Pt at the [11̄00](112̄2) STGB in hcp Ru (tilt axis [11̄00], boundary plane (112̄2)), Ru substitutional site, 2.3 Å off the boundary plane, 1 solute/0.95 nm² by DFT (r2SCAN) (remark: this method missed its lab check) → segregation energy from substitutional solution in bulk ruthenium (negative when the solute is bound) -0.02 eV